First-principles data

Within r2SCAN ΔSCF, an O atom (neighbours Zn at 1.91 Å (which has 4 O), In at 2.09 Å (6 O), In at 2.10 Å (6 O)) in amorphous In-Zn oxide (In:Zn = 1:2) (defect-free, quenched sample 5) (remark: not checked against measurements; a learned potential made the glass) is found to have a core-level O 1s binding-energy shift (relative to its element's mean in the defect-free film) of -0.36 eV.
Within PBEsol ΔSCF on r2SCAN geometries, In on the Zn site adjacent to Ag on the Zn site (In_Zn–Ag_Zn) in wurtzite OZn (charge 0, atom: O with 2 Zn at 1.94 Å, 1 In at 2.03 Å and 1 Ag at 2.37 Å, 2.0 Å from the defect) (remark: such values missed their lab check) is found to have a core-level O 1s binding-energy shift (relative to the perfect crystal) of -0.23 eV.
An O atom (bonded to 3 Al at 1.73 to 1.87 Å; 4.8 Å from the defect's centre; 4.2 Å into the amorphous Al2O3 from the interface) at an O vacancy (charge 0; 3.1 Å into the amorphous Al2O3 from the interface) in a stack of a-HfO2/a-Al2O3 stack was studied in HSE06 ΔSCF (remark: atoms' shifts narrowly missed their lab check; one small model of the interface), where its core-level O 1s binding-energy shift (relative to the mean line inside the amorphous Al2O3 without the defect) equals 0.14 eV.
An O atom (bonded to 2 Si at 1.63 to 1.64 Å with an angle of 126°; 2.7 Å from the defect's centre; 1.1 Å into the amorphous SiO2 from the interface) at an O vacancy with added N (charge -1; 1.7 Å into the amorphous SiO2 from the interface) in a stack of a-SiO2 on a-InGaZnO4 (model 2) was studied in PBEsol ΔSCF on HSE06 geometries (remark: atoms' shifts narrowly missed their lab check; one small model of the interface; includes this model's interface dipole), where its core-level O 1s binding-energy shift (relative to the mean line inside the amorphous InGaZnO4 without the defect) equals 0.67 eV, its initial-state part of the O 1s shift (relative to the mean line inside the amorphous InGaZnO4 without the defect) equals -0.75 eV and its final-state (screening) part of the O 1s shift (relative to the mean line inside the amorphous InGaZnO4 without the defect) equals 1.42 eV.
An O atom (neighbours In at 2.09 Å (which has 4 O), In at 2.10 Å (5 O), Ga at 2.10 Å (5 O), In at 2.15 Å (6 O); 2.67 Å from the defect) at an O vacancy with one H 2.2 Å away (charge -1; as H on metal; the missing O was bonded to 4 In; the metals nearest to the vacant site are In at 1.8 Å, In at 2.0 Å, In at 2.4 Å, In at 2.6 Å and In at 3.7 Å) in amorphous multicomponent oxide with In, Ga and Zn cations in a mole ratio of 3:1:1 was studied in r2SCAN ΔSCF (remark: not checked against measurements; a learned potential made the glass; it may ionize in a larger cell; metals trap two of the electrons, and in HSE06 such forms are almost never as stable as charge +1; without the cell's charged background, about 0.2 eV higher per unit of positive charge), where its core-level O 1s binding-energy shift (relative to its element's mean in the defect-free film) equals -0.22 eV.
Within LAK ΔSCF on r2SCAN geometries, an O atom (neighbours In at 2.11 Å (which has 6 O), In at 2.11 Å (5 O), In at 2.15 Å (6 O); 2.52 Å from the defect) at an O vacancy holding one H (charge -1; as H on metal; the missing O was bonded to 2 In and 2 Zn; nearest metals Zn at 1.8 Å, Zn at 2.0 Å, In at 2.1 Å, In at 2.6 Å and Zn at 3.8 Å) in amorphous InGaZnO4 (remark: not checked against measurements; a learned potential made the glass; it may ionize in a larger cell; metals trap two of the electrons, and in HSE06 such forms are almost never as stable as charge +1; without the cell's charged background, about 0.2 eV higher per unit of positive charge) is found to have a core-level O 1s binding-energy shift (relative to its element's mean in the defect-free film) of -1.01 eV.
An O atom (bonded to S; one of 2 alike) of gaseous sulfuryl chloride (SO2Cl2) (isolated molecule) was studied in CCSD(T) with a fixed core hole on r2SCAN+rVV10 geometries, where its core-level O 1s binding-energy shift (relative to O bonded to 2 H in gaseous H2O) equals -0.35 eV.
An O atom (bonded to 3 Hf at 1.99 to 2.14 Å; 2.2 Å from the defect's centre; 5.0 Å into the amorphous HfO2 from the other interface) at interstitial H (charge -1; 5.2 Å into the amorphous HfO2 from the interface) in a stack of a-HfO2/a-SiO2 stack was studied in PBEsol ΔSCF on HSE06 geometries (remark: atoms' shifts narrowly missed their lab check; one small model of the interface; includes a wider rearrangement of the stack), where its core-level O 1s binding-energy shift (relative to the same atom without the defect) equals -0.14 eV, its initial-state part of the O 1s shift (relative to the same atom without the defect) equals -0.17 eV and its final-state (screening) part of the O 1s shift (relative to the same atom without the defect) equals 0.03 eV.
An O atom (bonded to C) of gaseous carbonyl sulfide (COS) (isolated molecule) was studied in all-electron r2SCAN ΔSCF on r2SCAN+rVV10 geometries, where its core-level O 1s binding-energy shift (relative to O bonded to 2 H in gaseous H2O) equals 0.52 eV.
Ti on the Al site (Ti_Al) in rhombohedral AlLaO3 (R-3c, rhombohedral) (charge +1, atom: O with 1 Al at 1.91 Å, 1 Ti at 1.94 Å and 4 La at 2.53 to 2.94 Å, 1.9 Å from the defect) was studied in r2SCAN ΔSCF (remark: such values missed their lab check), where its core-level O 1s binding-energy shift (relative to the perfect crystal) equals 0.31 eV, its initial-state part of the O 1s shift (relative to the perfect crystal) equals 0.63 eV and its final-state (screening) part of the O 1s shift (relative to the perfect crystal) equals -0.32 eV.
Within HSE06 ΔSCF, an O atom (bonded to 3 Hf at 2.06 to 2.12 Å; 2.8 Å from the defect's centre; 2.4 Å into the amorphous HfO2 from the SiO2/HfO2 interface nearest the channel's upper face) at an O vacancy (charge +2; 2.9 Å into the amorphous HfO2 from the SiO2/HfO2 interface nearest the channel's upper face) in a stack of HfO2/SiO2 on Si(110) (remark: atoms' shifts narrowly missed their lab check; one small model of the interface; atoms move off their sites; the defect has rebonded away from its first site; includes this model's interface dipole) is found to have a core-level O 1s binding-energy shift (relative to the mean line inside the amorphous SiO2 on the channel's upper face without the defect) of -0.85 eV.
An O atom (bonded to 1 H at 1.01 Å, 2 In at 2.13 to 2.30 Å and 1 Hf at 2.49 Å; bonded to the added H; 1.1 Å into the amorphous InGaZnO4 from the interface) at Hf on Ga's site with added H (charge +2; 2.3 Å into the amorphous InGaZnO4 from the interface) in a stack of a-HfO2/a-InGaZnO4 stack was studied in r2SCAN ΔSCF on HSE06 geometries (remark: atoms' shifts narrowly missed their lab check; one small model of the interface; includes a wider rearrangement of the stack), where its core-level O 1s binding-energy shift (relative to the same atom without the defect) equals 1.73 eV.
An O atom (neighbours Ga at 1.86 Å (which has 4 O), Ga at 1.90 Å (5 O), Ga at 1.99 Å (5 O)) in amorphous Ga-Zn-O with Ga:Zn = 5:1 (defect-free, quenched sample 5) was studied in HSE06 ΔSCF on r2SCAN geometries (remark: not checked against measurements; a learned potential made the glass), where its core-level O 1s binding-energy shift (relative to its element's mean in the defect-free film) equals 0.26 eV.
An O atom (bonded to C, and to Ti of the surface; one of 2 alike) of intact adsorbed RuCpEt(CO)2 on pristine TiN(100) (coverage 0.86 per nm²) was studied in r2SCAN ΔSCF on r2SCAN+rVV10 geometries (remark: not checked against measurements), where its core-level O 1s binding-energy shift (relative to O bonded to C in gaseous RuCpEt(CO)2, after adding the adsorbate-free surface's work function) equals -3.94 eV, its initial-state part of the O 1s shift (relative to O bonded to C in gaseous RuCpEt(CO)2, after adding the adsorbate-free surface's work function) equals -1.48 eV and its final-state (screening) part of the O 1s shift (relative to O bonded to C in gaseous RuCpEt(CO)2, after adding the adsorbate-free surface's work function) equals -2.46 eV.
Within HSE06 ΔSCF, an O atom (bonded to 2 Ge at 1.72 to 1.79 Å with an angle of 138°; 3.4 Å from the defect's centre; 0.5 Å into the amorphous GeO2 from the interface) at a Ge dangling bond (backed by three Ge) (charge -1; 0.5 Å into the Ge from the interface) in a stack of GeO2/Ge(111) (remark: atoms' shifts narrowly missed their lab check; one small model of the interface) is found to have a core-level O 1s binding-energy shift (relative to the same atom without the defect) of -0.32 eV.
An O atom (bonded to 2 Si at 1.72 to 1.75 Å and 1 Al at 1.99 Å; 5.5 Å from the defect's centre; 0.1 Å into the amorphous Al2O3 from the interface) at interstitial H (charge +1; 1.5 Å into the amorphous Al2O3 from the interface) in a stack of Al2O3 on Si(001) was studied in PBEsol ΔSCF on HSE06 geometries (remark: atoms' shifts narrowly missed their lab check; one small model of the interface), where its core-level O 1s binding-energy shift (relative to the mean line inside the amorphous Al2O3 without the defect) equals 0.98 eV, its initial-state part of the O 1s shift (relative to the mean line inside the amorphous Al2O3 without the defect) equals 1.87 eV and its final-state (screening) part of the O 1s shift (relative to the mean line inside the amorphous Al2O3 without the defect) equals -0.89 eV.
An O atom (neighbours Ga at 1.85 Å (which has 4 O), Ga at 1.92 Å (4 O), Ga at 2.00 Å (4 O); 2.51 Å from the defect) at interstitial H (charge -1; as H on metal; nearest metals Zn at 1.7 Å, Ga at 1.8 Å, Ga at 2.7 Å, Zn at 2.8 Å and Zn at 3.0 Å) in amorphous Ga-Zn-O with Ga:Zn = 1:2 was studied in HSE06 ΔSCF on r2SCAN geometries (remark: not checked against measurements; a learned potential made the glass; usually not the lowest form at this charge; includes a lasting rearrangement of the glass; without the cell's charged background, about 0.2 eV higher per unit of positive charge), where its core-level O 1s binding-energy shift (relative to its element's mean in the defect-free film) equals 0.62 eV.
Within PBEsol ΔSCF on HSE06 geometries, an O atom (bonded to 2 Si at 1.61 to 1.63 Å with an angle of 137°; 4.7 Å from the defect's centre; 5.3 Å into the amorphous SiO2 from the interface at the C face (000-1) of 4H-SiC) at an O vacancy (charge 0; 2.5 Å into the amorphous SiO2 from the interface at the C face (000-1) of 4H-SiC) in a stack of SiO2 on the polar faces of 4H-SiC (remark: atoms' shifts narrowly missed their lab check; one small model of the interface) is found to have a core-level O 1s binding-energy shift (relative to the mean line inside the amorphous SiO2 without the defect) of -0.09 eV, an initial-state part of the O 1s shift (relative to the mean line inside the amorphous SiO2 without the defect) of -0.03 eV and a final-state (screening) part of the O 1s shift (relative to the mean line inside the amorphous SiO2 without the defect) of -0.06 eV.
An O atom (of a hydroxyl; neighbours Ga at 1.93 Å (which has 4 O), Zn at 2.06 Å (4 O), In at 2.31 Å (6 O); H at 0.982 Å; 0.98 Å from the defect) at interstitial H (charge +1; as a hydroxyl; nearest metals Ga at 2.4 Å, Zn at 2.5 Å, Ga at 2.7 Å, Zn at 2.8 Å and In at 2.9 Å) in amorphous multicomponent oxide with In, Ga and Zn cations in a mole ratio of 1:1:2 was studied in LAK ΔSCF on r2SCAN geometries (remark: a learned potential made the glass; without the cell's charged background, about 0.2 eV higher per unit of positive charge), where its core-level O 1s binding-energy shift (relative to its element's mean in the defect-free film) equals 2.50 eV.
Within PBEsol ΔSCF on r2SCAN+rVV10 geometries, an O atom (in C6H15O3Ti; bonded to C and Ti) of the adsorbed product of the step O-Ti(OiPr)3* + H2O → O-Ti(OH)(OiPr)2* + iPrOH (earlier: Ti(OiPr)4 binds at O-H and loses OiPr as iPrOH) on OH-terminated anatase TiO2(001) (4.7 terminal OH nm⁻²) (coverage 0.78 per nm²) (remark: not checked against measurements; the real surface's full reconstruction is left out; the product may have lower forms) is found to have a core-level O 1s binding-energy shift (relative to O bonded to C and Ti in gaseous Ti(OiPr)4) of 0.26 eV.
An O atom (bonded to 2 Si at 1.61 to 1.62 Å with an angle of 141°; 2.0 Å from the defect's centre; 1.8 Å into the amorphous SiO2 from the interface) at a Si dangling bond (backed by two O and one Si) with added F (charge 0; 1.7 Å into the amorphous SiO2 from the interface) in a stack of SiO2/Si(110) was studied in PBEsol ΔSCF on HSE06 geometries (remark: atoms' shifts narrowly missed their lab check; one small model of the interface), where its core-level O 1s binding-energy shift (relative to the mean line inside the amorphous SiO2 without the defect) equals -0.44 eV, its initial-state part of the O 1s shift (relative to the mean line inside the amorphous SiO2 without the defect) equals 0.12 eV and its final-state (screening) part of the O 1s shift (relative to the mean line inside the amorphous SiO2 without the defect) equals -0.56 eV.
Within PBEsol ΔSCF on r2SCAN geometries, a vacancy of O next to interstitial H in wurtzite BeO (P63mc) (charge +1, atom: O with 4 Be at 1.58 to 1.68 Å, 2.7 Å from the defect) (remark: such values missed their lab check; the H fills the vacancy) is found to have a core-level O 1s binding-energy shift (relative to the perfect crystal) of 0.78 eV.
An O atom (bonded to H and C, and to Al of the surface; donating an H bond to O) of intact adsorbed EtOH on bare α-Al2O3 (1-102) substrate (coverage 0.82 per nm²) was studied in r2SCAN ΔSCF on r2SCAN+rVV10 geometries (remark: not checked against measurements), where its core-level O 1s binding-energy shift (relative to O bonded to H and C in gaseous EtOH) equals -0.13 eV, its initial-state part of the O 1s shift (relative to O bonded to H and C in gaseous EtOH) equals 1.53 eV and its final-state (screening) part of the O 1s shift (relative to O bonded to H and C in gaseous EtOH) equals -1.66 eV.
A surface O atom (bonded to 4 La; 3.4 Å below the adsorbate-free surface's top heavy atom) beside reacted ClF3 (split into ClF2 (on La) and F (on La)) on hydroxylated hexagonal La2O3(0001), with 10.0 OH per nm² (coverage 0.83 per nm²) was studied in r2SCAN ΔSCF on r2SCAN+rVV10 geometries (remark: its lab check passed, but had no case like this; one of several forms of this termination; the surface is metastable, as it has a lower form; the substrate's O line converged slowly; other products may be lower; a little less sure, as it converged slowly), where its core-level O 1s binding-energy shift (relative to the substrate's own line) equals -0.28 eV and its final-state (screening) part of the O 1s shift (relative to the substrate's own line) equals -0.15 eV.
Within r2SCAN ΔSCF on HSE06 geometries, an O atom (bonded to 3 Al at 1.76 to 1.86 Å; 3.8 Å from the defect's centre; 4.6 Å into the amorphous Al2O3 from the interface) at an O vacancy with added 2 F (charge 0; 2.3 Å into the amorphous Al2O3 from the interface) in a stack of amorphous Al2O3 on amorphous InGaZnO4 (remark: atoms' shifts narrowly missed their lab check; one small model of the interface) is found to have a core-level O 1s binding-energy shift (relative to the mean line inside the amorphous Al2O3 without the defect) of -0.10 eV.
Within HSE06 ΔSCF on r2SCAN geometries, an O atom (neighbours Ga at 1.91 Å (which has 3 O), In at 2.20 Å (6 O), In at 2.22 Å (5 O), In at 2.31 Å (6 O); 2.61 Å from the defect) at an O vacancy with one H 3.5 Å away (charge -1; as H on metal; the missing O was bonded to 2 In and 1 Ga; the metals nearest to the vacant site are In at 1.7 Å, In at 1.8 Å, In at 2.1 Å, In at 3.0 Å and In at 3.6 Å) in amorphous multicomponent oxide with In, Ga and Zn cations in a mole ratio of 4:1:1 (remark: not checked against measurements; a learned potential made the glass; it may ionize in a larger cell; metals trap two of the electrons, and in HSE06 such forms are almost never as stable as charge +1; without the cell's charged background, about 0.2 eV higher per unit of positive charge) is found to have a core-level O 1s binding-energy shift (relative to its element's mean in the defect-free film) of 0.13 eV.
Within r2SCAN ΔSCF, an O atom (neighbours Ga at 1.86 Å (which has 5 O), Zn at 2.01 Å (4 O), In at 2.08 Å (5 O)) in amorphous multicomponent oxide with In, Ga and Zn cations in a mole ratio of 2:1:2 (defect-free, quenched sample 5) (remark: not checked against measurements; a learned potential made the glass) is found to have a core-level O 1s binding-energy shift (relative to its element's mean in the defect-free film) of -0.17 eV.
Within HSE06 ΔSCF on r2SCAN geometries, an O atom (neighbours Ga at 1.94 Å (which has 5 O), In at 2.05 Å (6 O), In at 2.09 Å (6 O)) in amorphous In-Ga oxide (In:Ga = 3:1) (defect-free, quenched sample 7) (remark: not checked against measurements; a learned potential made the glass) is found to have a core-level O 1s binding-energy shift (relative to its element's mean in the defect-free film) of -0.31 eV.
An O atom (neighbours Ga at 1.95 Å (which has 3 O), In at 2.14 Å (5 O), In at 2.15 Å (6 O), In at 2.36 Å (6 O); 3.03 Å from the defect) at an O vacancy holding one H (charge +1; as H on metal; the missing O was bonded to 1 In, 1 Ga and 2 Zn; nearest metals Ga at 1.9 Å, Zn at 2.3 Å, In at 2.5 Å, Zn at 2.6 Å and Ga at 3.2 Å) in amorphous In-Ga-Zn oxide (In:Ga:Zn = 3:2:1) was studied in LAK ΔSCF on r2SCAN geometries (remark: not checked against measurements; a learned potential made the glass; includes a lasting rearrangement of the glass; without the cell's charged background, about 0.2 eV higher per unit of positive charge), where its core-level O 1s binding-energy shift (relative to its element's mean in the defect-free film) equals 0.81 eV.
An O atom (neighbours Ga at 1.86 Å (which has 4 O), Ga at 1.91 Å (5 O), In at 2.17 Å (5 O)) in amorphous multicomponent oxide with In, Ga and Zn cations in a mole ratio of 1:4:1 (defect-free, quenched sample 3) was studied in LAK ΔSCF on r2SCAN geometries (remark: not checked against measurements; a learned potential made the glass), where its core-level O 1s binding-energy shift (relative to its element's mean in the defect-free film) equals -0.36 eV.
An O atom (neighbours Zn at 1.88 Å (which has 3 O), Zn at 1.96 Å (4 O), Zn at 2.00 Å (4 O), Zn at 2.08 Å (4 O)) in amorphous Ga-Zn-O with Ga:Zn = 1:5 (defect-free, quenched sample 4) was studied in HSE06 ΔSCF on r2SCAN geometries (remark: not checked against measurements; a learned potential made the glass), where its core-level O 1s binding-energy shift (relative to its element's mean in the defect-free film) equals 0.32 eV.
Within HSE06 ΔSCF on r2SCAN geometries, an O atom (of a hydroxyl; neighbours Zn at 2.07 Å (which has 4 O), In at 2.22 Å (6 O), In at 2.35 Å (6 O); H at 0.974 Å; 0.97 Å from the defect) at interstitial H (charge +1; as a hydroxyl; nearest metals Zn at 2.4 Å, In at 2.5 Å, Zn at 2.5 Å, In at 2.6 Å and Zn at 3.0 Å) in amorphous In-Zn oxide (In:Zn = 1:3) (remark: a learned potential made the glass; without the cell's charged background, about 0.2 eV higher per unit of positive charge) is found to have a core-level O 1s binding-energy shift (relative to its element's mean in the defect-free film) of 2.10 eV.